Calculated properties

TaNbMoRh in #216 by WC => E_f -0.26 eV per atom
NbPt2 in #139 by PET-MAD-S 1.6 (machine-learned potential) => E_f -0.73 eV per atom
Ta2TiC3 in Immm by RPA@r²SCAN => E_f -0.85 eV per atom
KNa3H2O2Cl2 in #6 by DFT-LDA (remark: doubtful: it includes the strain energy of another functional's geometry) => E_f -1.70 eV per atom
BaTaBiO6 in #149 by MS-PBEl => E_f -2.09 eV per atom
Ba6HfO8 in #225 by DFT-LDA => E_f -3.24 eV per atom
Cu7P in #225 by DFT (PBEsol) => E_f 0.00 eV per atom
Be5Ti in P6/mmm by DFT (PBEsol) => E_f -0.20 eV per atom